DFT results

| Crystal | Case | Method | Remark | Result |
|---|---|---|---|---|
| amorphous Nb₂O₅ network | reaction Nb-O + HBr → Nb-Br + H-O of one molecule with one Nb-O bond, min. found across such bonds | r2SCAN on r2SCAN+rVV10 geometries | the same calculation in r2SCAN+rVV10 missed its lab check on reaction energies; a learned potential made the glass; the search is unsure in glasses with a metal; the attacked bond doesn't fully break | Δ_rE relative to the infinitely separated molecule and glass, negative if exoergic -0.72 eV |
| reaction OH* → H* + O* on Ni-terminated δ-Ni2Si(100) (axes b < a < c) precovered with 13.4 Si per nm² | periodic surface cell of 1.05 square nanometres | optB88-vdW//rev-vdW-DF2 | not checked against measurements; the surface itself rearranges | ΔE_rxn (species adsorbed separately) -0.82 eV |
| CCHCHCCCHCHC* dissociation into CHCHCCCHCHC* and C* on Ir(100) | - | RPBE//rev-vdW-DF2 | not checked against measurements | ΔE_rxn (species adsorbed separately) -0.43 eV |
| reaction SiHCH₃* → CH₃* + SiH* on Mo/Si-terminated tetragonal MoSi₂(110) | - | rev-vdW-DF2 | not checked against measurements | ΔE_rxn (species adsorbed separately) 0.59 eV |
| bare Ru(0001) | reaction SiMe3(NMe2) → SiMe3* + NMe2* (dissociative adsorption), 1.01 nm² cell | RPBE//r2SCAN+rVV10 | not checked against measurements | reaction energy relative to the separated reactants, product at the best site found 0.41 eV |
| reaction Mo(C6H6)2* + O* → Mo(cyclo[CCHCHCHCHCH])(C6H6)* + OH* on Mo(111) | - | rev-vdW-DF2 | this method puts whole depositions too far uphill; an adsorbate's ring lies on the surface, and has nearly left its metal | ΔE_rxn (species adsorbed separately) -3.29 eV |
| amorphous Ta₂O₅ network | reaction Ta-O + HCl → Ta-Cl + H-O of one molecule with one Ta-O bond, site selected as typical, Ta–O distance 1.93 Å, first shell of 5 O for the attacked Ta and 2 Ta for the leaving O, Ta–O–Ta = 135° | rev-vdW-DF2 on r2SCAN+rVV10 geometries | the same calculation in r2SCAN+rVV10 missed its lab check on reaction energies; a learned potential made the glass; other bonds change too; the search is unsure in glasses with a metal; the molecule falls apart with no barrier; the attacked bond doesn't fully break | Δ_rE relative to the infinitely separated molecule and glass, negative if exoergic 1.49 eV |
| scission of RuO* into Ru* and O* on a RuAl(110) surface exposing both Al and Ru | - | RPBE//rev-vdW-DF2 | this method puts whole depositions too far uphill | ΔE_rxn (species adsorbed separately) -0.16 eV |
| (100) germanium with a 2×1 dimer reconstruction and every dimer atom singly H-terminated | etch step (*Ge)2(*GeH)Ge• + PF5(g) → (*Ge)2(*GeH)GeF + PF4(g) (the dangling bond taking F from PF5), lateral cell size: 1.28 nm² | RPBE//r2SCAN+rVV10 | not checked against measurements; other bonds change too | relative energy of the separated products (separated reactants = 0) 0.46 eV; E(adsorbed products) − E(separated reactants) 0.46 eV; desorption energy of the gas-phase product 0.00 eV |
| pristine Co(0001) surface | reaction OMe* → O* + CH3* (ligand's decomposition on a metal; following MeOH → OMe* + H), 0.84 nm² simulation cell | rev-vdW-DF2//r2SCAN+rVV10 | not checked against measurements | reaction energy (ΔE_rxn) -0.31 eV |
| threefold-coordinated (sp²) amorphous BN | reaction B-N + HCl → B-Cl + H-N of one molecule with one B-N bond, for one representative 1.46 Å B–N bond, attacked B coordinated by 3 N, leaving N by 3 B, at 121° and 129° to the breaking bond | r2SCAN on r2SCAN+rVV10 geometries | the same calculation in r2SCAN+rVV10 missed its lab check on reaction energies; the glass is a bond-switching model; the molecule splits at another bond first | Δ_rE relative to the infinitely separated molecule and glass, negative if exoergic 0.41 eV |
| the reaction Al(iPr-amd)I* → Al(iPr-amd)* + I* on Al-terminated Ni2Al3(10-11) | iPr-amd: N,N'-diisopropylacetamidinate | rev-vdW-DF2 | this method puts whole depositions too far uphill | ΔE_rxn (species adsorbed separately) -0.02 eV |